Computed values

At the PBEsol on HSE06 geometries level, the point defect Cu_Hf in HfSiO₄ [I4₁/amd] (charge 0, spin 3/2, about Cs symmetry, nucleus: Cu with 6 O at 1.98 to 2.18 Å, part of the defect and with the most spin) (remark: transition-metal guests' couplings missed their lab check; a lower, rearranged state exists; the ground state is unsure; the orbital term is left out, and may be large) shows an anisotropic part (A∥ − A_iso)/2 of the ⁶³Cu hyperfine interaction of 7.73 MHz.
At the DD-PBE0 on HSE06 geometries level, Cu_Zn–v_O in wurtzite ZnO (charge 0, spin 1/2, about Cs symmetry, nucleus: Cu with 3 O at 1.91 to 1.95 Å, part of the defect and with the most spin) (remark: transition-metal guests' couplings missed their lab check; this charge is never the stable one; the orbital term is left out, and may be large) shows an anisotropic part (A∥ − A_iso)/2 of the ⁶³Cu hyperfine interaction of -264 MHz.
At the HSE06 level, Ca on Al's site next to interstitial Cu in alpha-Al2O3 [R-3c] (charge +1, spin 1/2, about C1 symmetry, nucleus: Cu with 6 O at 1.86 to 2.03 Å and 2 Al at 2.23 to 2.27 Å, part of the defect and with the most spin) (remark: transition-metal guests' couplings missed their lab check; the orbital term is left out, and may be large) shows an anisotropic part (A∥ − A_iso)/2 of the ⁶³Cu hyperfine interaction of 284 MHz.